Q: What does r²SCAN give for SiO2 (P6322) (+3.38% shear strain between [11-20] and [1-100]) (remark: doubtful: the cells may differ in a second way, such as a distortion that only some of them made, so their differences needn't come from the stated change)?
A: The average electronic part of the relative permittivity is 2.097.
Experimentally, unstrained SiO2 (phase not stated) has an electronic permittivity of 2.3 (square of refractive index).